Compound, Space group, Theory, Remark, Result, experiment
rubidium zinc hydride (Rb2ZnH4), Pnma, HSE06 hybrid DFT, -, theoretical lowest direct bandgap 5.23 eV; theoretical band gap with SOC 5.19 eV, -
Ac6O5I6, Pmm2, r²SCAN+rVV10, -, theoretical lowest direct bandgap 1.24 eV; theoretical band gap with SOC 0.71 eV, -
ordered Sn0.5Si0.5S2, I-4, HSE06 hybrid DFT, -, theoretical lowest direct bandgap 3.44 eV; theoretical band gap with SOC 3.38 eV, -
calcium gadolinium tantalum oxide (Ca2GdTaO6), P2_1, HSE06 hybrid DFT, -, theoretical lowest direct bandgap 6.15 eV, -
Ba6P2S3, P-3m1, HSE06 hybrid DFT, -, theoretical lowest direct bandgap 2.01 eV, -
orthorhombic La2TiO5, -, HSE06 hybrid DFT, -, theoretical lowest direct bandgap 5.33 eV; mass density 5.47 g/cc; signed distance to the hull of all other phases (positive above) -38 meV/atom, density = 5500 kg/m³
calcium tin arsenide (Ca5Sn2As6), Pbam, HSE06 hybrid DFT, -, theoretical lowest direct bandgap 0.90 eV; theoretical band gap with SOC 0.80 eV, -
silver titanium tantalum sulfide (Ag3TiTaS6), P3, HSE06 hybrid DFT, -, theoretical lowest direct bandgap 1.69 eV; theoretical band gap with SOC 1.60 eV, -
Cs2SiTe3, P4_2/m, HSE06 hybrid DFT, -, theoretical lowest direct bandgap 1.85 eV, -
Cs4GeTe4, P-43n, HSE06 hybrid DFT, -, theoretical lowest direct bandgap 2.38 eV; theoretical band gap with SOC 2.23 eV, -
beryllium rhodium oxide (BeRh2O4), Pnma, HSE06 hybrid DFT, -, theoretical lowest direct bandgap 2.94 eV; mass density 6.94 g/cc; signed distance to the hull of all other phases (positive above) -50 meV/atom, -
SrCa2Te2I2, R-3m, HSE06 hybrid DFT, -, theoretical lowest direct bandgap 3.76 eV, -
SrAcMgO2(AsO4), Pnma, HSE06 hybrid DFT, -, theoretical lowest direct bandgap 4.02 eV; theoretical band gap with SOC 3.98 eV, -
strontium praseodymium scandium oxide (SrPr2Sc2O7), Cmc2_1, HSE06 hybrid DFT, 4f levels left out, theoretical lowest direct bandgap 5.56 eV, -
potassium iridium oxide (K3IrO5), P1, r2SCAN meta-GGA, -, theoretical lowest direct bandgap 1.02 eV, -
In3Mo2Te4Se3, P-6, HSE06 hybrid DFT, -, theoretical lowest direct bandgap 1.41 eV; theoretical band gap with SOC 0.97 eV, -
zinc platinum oxide (ZnPtO3), R-3, HSE06 hybrid DFT, -, theoretical lowest direct bandgap 3.46 eV; theoretical band gap with SOC 3.32 eV, -
Cs2UO4 (cesium uranate), Pnma, HSE06 hybrid DFT, -, theoretical lowest direct bandgap 3.91 eV, -
ThCd3P2Se2, R3m, r²SCAN+rVV10, -, theoretical lowest direct bandgap 1.56 eV, -
K3Cu3Nb2O2Te6, I2_13, HSE06 hybrid DFT, -, theoretical lowest direct bandgap 2.04 eV; theoretical band gap with SOC 1.94 eV, -
BSb (boron antimonide), F-43m, HSE06 hybrid DFT, -, theoretical lowest direct bandgap 3.58 eV; theoretical band gap with SOC 1.11 eV; mass density 6.17 g/cc; signed distance to the hull of all other phases (positive above) 300 meV/atom, -
Li2Mg3Ge2Se8, P-4, HSE06 hybrid DFT, -, theoretical lowest direct bandgap 2.65 eV; theoretical band gap with SOC 2.52 eV, -
AgNiO2, Pnma, r2SCAN meta-GGA, -, theoretical lowest direct bandgap 0.96 eV, -
cadmium zinc fluoride (CdZn2F6), Pnma, HSE06 hybrid DFT, -, theoretical lowest direct bandgap 5.56 eV; theoretical band gap with SOC 5.54 eV, -